## hexagonal BN, interstitial iron atom (Fe(i))
DD-RSH-CAM results
Fe–N nearest-neighbour bond length for charge +2: 2.24 angstrom
Fe–N nearest-neighbour bond length for charge +1: 2.28 angstrom
Fe–B nearest-neighbour bond length for charge 0: 2.25 angstrom
Fe–B nearest-neighbour bond length for charge -1: 2.11 angstrom